We ran ωB97M-V/SMD//B3LYP-D4 with no outer waters on the aqueous species Hg(C<sub>2</sub>O<sub>4</sub>)(OH)(H<sub>2</sub>O)⁻ (distorted seesaw, singlet, ligand bound by 2 carboxyl O; ligand, in any protonation state: oxalate) and found that its intrinsic atomic orbital charge on Hg is 1.39 e, its intrinsic atomic orbital charge on the oxalate ligand is -1.75 e, its intrinsic atomic orbital charge on the water ligand is 0.02 e, its intrinsic atomic orbital charge on the hydroxide ligand is -0.66 e and its intrinsic atomic orbital charge on the most positive H is 0.419 e.